crystal; symmetry; theory; remark; G_Hill [GPa]; modulus of elasticity (Hill average) [GPa]; polycrystalline Poisson's ratio ν (Hill average); polycrystalline P-wave velocity [km s⁻¹]; isotropic aggregate VS [km s⁻¹]; ΘD (elastic) [K]
ZnHfO3; R3c; MACE-MPA-0 (machine-learned potential); doubtful; 86.80; 225.4; 0.299; 6.134; 3.287; 476.5